| compound | case | functional | remark | result |
|---|---|---|---|---|
| the reaction AlCpCl* → Al(Cp)* + Cl* on Al/Cu-terminated η2-CuAl(001) (axes b < c < a) | - | r2SCAN+rVV10//rev-vdW-DF2 | the same calculation in rev-vdW-DF2 missed its lab check | barrier height from the adsorbed reactant to the transition state 0.36 eV |
| Mg6 cluster on Pt(111) | most stable cluster geometry obtained, surface reaction not included | PBEsol | the same calculation in r2SCAN+rVV10 missed its lab check; a larger cell may hold a lower, longer shape | energy released per atom when isolated adatoms aggregate into the cluster (positive if exothermic) -0.29 eV; E_(N−1) + E1 − EN (adsorbed clusters and isolated adatom) -0.43 eV; E_f/atom, referenced to the bulk metal -1.26 eV; average energy per atom needed to remove all atoms of the cluster from the surface to vacuum as free atoms 2.97 eV; E_frag (4 + 2 atoms, fragments adsorbed) -0.56 eV; E_frag (3 + 3 atoms, fragments adsorbed) -0.74 eV |
| gas-phase dissociative ionization e⁻ + BMe2(NiPr2) → BMe2 + NiPr2⁺ (rearranged) + 2 e⁻ | - | ωB97M-V//ωB97X-D3(BJ) | not checked against measurements | Eth (thermochemical, 0 K) 9.75 eV |
| reaction RhCl(CO)2* → RhCl(CO)* + CO* on Si-terminated MnP-type RhSi(011) (axes b < a < c) precovered with 3.8 N(CH3)2 per nm² | A = 1.58 nm² | rev-vdW-DF2 | - | length of the breaking Rh-C bond in the transition state 3.38 angstrom; magnitude of the imaginary vibrational wavenumber at the saddle point, slab kept rigid 101 cm^-1; net adsorbate charge at the transition state from Bader analysis -1.44 e; ΔE_ZPE‡ for the forward reaction -0.03 eV |